Simulation summary

r²SCAN with semicore states gives an O atom (bonded to 1 In and 2 Ga at 1.81 to 2.13 Å) in amorphous phase of In-Ga-Zn-O with 1:2:1 cation stoichiometry (no defects, quench #7) (remark: such values missed their lab check; a learned potential made the glass) a NQCC C_Q for ¹⁷O of 5.89 MHz.
PW6B95-D3(BJ)//ωB97X-D3(BJ) gives the gas-phase protolysis W(OH)Br4 + H2O → W(OH)2Br3 + HBr (remark: the same calculation in ωB97M-V missed its lab check on activation energies; strong spin-orbit coupling is left out) an enthalpic barrier at 298 K from infinitely separated reactants along the doublet reaction path of 7.8 kJ/mol.
TASK predicts that an O vacancy with 2 N in place of 2 O beside it near the interface of amorphous HfO2 on monolayer WSe2 (2.0 Å into the amorphous HfO2 from interface 1) (remark: one site in one model; shallow levels aren't counted; the defect moves or rebonds away from this site; a nearby site is lower; a lower state of another sort isn't counted; includes a wider rearrangement of the stack) has a stable defect charge at E_F = E_V of 1L-WSe2 of 1 e and a net charge of the most stable defect state when the Fermi level is aligned with the CBM of the WSe2 monolayer of 0.00 e.
r²SCAN+rVV10 gives the reaction HF(g) → HF(surface, split or whole) on rearranged bare β-Si3N4(0001) after HF adsorption to a coverage of 6.0 nm⁻² (surface unit cell of 1.50 nm²) (remark: not checked against measurements; a rebuilt layer, which a real surface needn't reach; its edge-sharing tetrahedra may be unusually reactive) an integral reaction energy at this coverage, averaged from zero coverage of -4.21 eV and a mean reaction energy between 4.7 nm⁻² and this coverage of -4.42 eV.
rev-vdW-DF2 predicts that the band of the O-H stretch of OH bonded to Si (the higher in wavenumber of 2 such; one mode per cell) at the reacting site after the step Y-O-H* + HfCl4 → Y-O-HfCl3* + HCl (earlier: YCp3 binds at O-H and loses Cp as CpH, then H2O replaces the grafted group's Cp with OH, releasing CpH (twice)) on hydroxylated α-cristobalite SiO2(101) (single silanols, 4.9 OH/nm²) (1.6 nm² supercell) (remark: one OH had gained or lost an atom beforehand, which the equation doesn't show; the product may have lower forms) has a mean bond length ⟨r⟩ of the stretching bonds of 0.970 Å.
optB88-vdW//rev-vdW-DF2 gives the dissociation of adsorbed SiCl4 into adsorbed SiCl3 and adsorbed Cl on the Si-terminated (011) surface of PtSi (b < a < c setting) precovered with 10.1 Pt per nm² (1.58 nm² surface supercell) (remark: the same calculation in rev-vdW-DF2 missed its lab check on clean surfaces' barriers; it binds differently on the clean surface) a ΔΔE_TS (covered − clean, each vs. gas phase) of -0.49 eV.
r2SCAN meta-GGA predicts that •Si(Si)_3 with added NH2 near the interface between Si2N2O and Si(001) (1.0 Å from interface 2 on the Si side) (remark: one site in one model; shallow levels aren't counted; a lower structure may be missing; the passivant also bonds to other atoms; its depth differs with its charge) has a stable charge q for E_V ≤ E_F ≤ E_C of Si of 0.00 e.
r²SCAN molecular dynamics predicts that the recoil ejection of F from the surface of initially bare Al(111), then modified (added F: 1.2 per nm²) (kick along the outward normal to the F atom, which has 1 F-Al bond to the surface and is outermost, 0.83 nm² cell at 0 K, one trajectory after a recoil of 6.61 eV) (remark: the fragment may still share charge with the slab where its flight was stopped) has a magnetic moment from the spin density inside the F's atomic spheres at a simulation time of 6.83 fs of 0.00 Bohr magnetons, a magnetic moment from the spin density inside the F's atomic spheres at a simulation time of 14.77 fs of 0.00 Bohr magnetons, a magnetic moment from the spin density inside the F's atomic spheres at a simulation time of 22.49 fs of 0.00 Bohr magnetons, a magnetic moment from the spin density inside the F's atomic spheres at a simulation time of 33.21 fs of 0.35 Bohr magnetons, a magnetic moment from the spin density inside the F's atomic spheres at a simulation time of 45.52 fs of 0.37 Bohr magnetons and a magnetic moment from the spin density inside the F's atomic spheres at a simulation time of 56.68 fs of 0.42 Bohr magnetons.
DD-r²SCAN gives La on Zr's site next to N on O's site in ZrSiO4 in I41/amd (in its lowest form at each charge) (remark: the pair may not be bound; not checked against measurements) a P_min (q = -2, E_F at VBM), lowest principal value of the elastic dipole tensor P_ij (P > 0 for expansion) of 30.2 eV, an intermediate principal value of the force dipole tensor (elastic dipole, positive for dilation of the crystal) in the -2 charge state, E_F at the valence band top of 30.2 eV and a highest principal component of the elastic dipole tensor, P_max (charge state -2, Fermi level at the valence band maximum, positive for expansion of the host) of 36.9 eV.
r²SCAN+rVV10 predicts that the reaction Ge-O + NH3 → Ge-NH2 + H-O of one molecule with one Ge-O bond in GeO2 in non-crystalline form (at a representative 1.76 Å bond whose attacked Ge binds O at 1.74, 1.75, 1.76 and 1.77 Å and whose leaving O binds 2 Ge at 126° to the bond) (remark: this method missed its lab check on reaction energies; a learned potential made the glass; other bonds change too; the attacked bond doesn't fully break) has a reaction energy ΔE referenced to the isolated molecule and the bare glass, negative if favorable of -0.03 eV.
r²SCAN with semicore states predicts that an O atom (bonded to 4 In at 2.20 to 2.34 Å) in amorphous In2O3 (defect-free, quenched sample 6) (remark: such values missed their lab check; a learned potential made the glass) has a NQCC C_Q for ¹⁷O of -1.04 MHz.
r2SCAN meta-GGA predicts that a Zn atom (bonded to 4 O; 2.54 Å from the defect) at an O vacancy (charge 0; the missing O was bonded to 2 Ga and 1 Zn; nearest metals Ga at 1.2 Å, Ga at 1.6 Å, Zn at 2.5 Å, Ga at 3.1 Å and Ga at 3.3 Å) in amorphous Ga-Zn oxide (Ga:Zn = 5:1) (remark: not checked against measurements; a learned potential made the glass; with the core hole its sign may differ) has an initial-state Zn 1s core-level binding energy shift relative to the Zn average in the defect-free film of -0.03 eV and an initial-state Zn 1s core-level binding energy shift relative to the same atom in the defect-free structure of 0.36 eV.
r2SCAN meta-GGA gives interstitial W at the perfect 60° dislocation in elemental silicon in Fd-3m, cubic (Burgers vector 1/2⟨110⟩, line along ⟨110⟩, glide plane (111), core structure: glide set, with a 5/7 ring and its core atoms paired along the line, one defect per 15.4 Å of line) (remark: this method missed its lab check) a defect–dislocation interaction energy at defect charge q = +1, with attraction counted as positive of 0.61 eV.
PBE0-D3(BJ)//ωB97X-D3(BJ) predicts that the reactant complex of the gas-phase abstraction Cu(P(CH3)3)Cp + O → Cu(P(CH2)(CH3)2)Cp + OH (triplet) (remark: not checked against measurements) has a H − H(separated reactants) at 298 K of -149.7 kJ/mol.
rev-vdW-DF2 gives the reaction Ru(CH2CHCHCH2)(PhEt)* → Ru(cyclo[C(CH2CH2)CHCHCHCHCH])(CH2CHCHCH2)* + H* on Ru(10-15) precovered with 1.2 PhEt per nm² (1.69 nm² cell, PhEt: ethylbenzene) (remark: this method missed its lab check on clean surfaces' barriers; the barrier may be too high, as the path starts above the reactants' lowest state) an E_TS − E(gas-phase reactant) of -4.01 eV.
rev-vdW-DF2 predicts that an adatom of Cl on the S face on free-standing monolayer MoSSe (Janus 2H) has a thermodynamically stable charge state with the Fermi level at mid-gap of 0.00 e.